First-principles data

Crystal  Space group  Case  Functional  Remark  Result
η-Hf₃N₂  -  under biaxial strain of -1% in the (0001) plane  PBEsol  -  volume 13.4 Å³ per atom
gray antimony (Sb)  -  -  PBE  doubtful: it includes the strain energy of another functional's geometry  energy relative to the Pm-3m structure -70.26 meV/atom
Sr2Fe2O5  P4/mmm  no spin  PBEsol  doubtful: it includes the strain energy of another functional's geometry  energy relative to the ferromagnetic start 919.3 meV per Fe atom
Ti₂HfPb₃O₉  Pm  -  PBEsol  -  energy of formation -2.49 eV per atom
Zr₃Cl₄F₂  -  two-dimensional (2D) nanosheet, -0.75% in-plane uniaxial strain perpendicular to the shortest lattice vector  PW91  -  ionization potential 4.09 eV
In₂Sb₂S₃Te₂Se  -  two-dimensional (2D) nanosheet  HSE06@PBE  -  calculated band gap 1.51 eV
cubic cesium lead bromide  -  +1.2% [110] uniaxial strain  HSE06@PBE  -  calculated smallest direct gap 2.358 eV
Ga5P2As3  Imm2  -  PBEsol  -  energy of formation -0.35 eV per atom
L21 AlRu₂Ta  -  -  WC  -  volume 14.5 Å³ per atom
SnGeSi₄O₁₂  C2  at 4 GPa  PBEsol  -  volume 12.3 Å³ per atom
Ni₅Ge₂Al₃  P4/mmm  -  PBE  -  density of states within about 0.2 eV of the Fermi level 0.427 states/eV per atom
V₆Rb₂O₁₃  C2/m  -  r2SCAN  -  net moment 0.29 μB per atom